Calculated properties

r2SCAN+rVV10 gives HfSn2PtS8 (space group P3m1) (+3.6% biaxial strain in the (0001) plane) a (0001) out-of-plane strain of -3.089 %.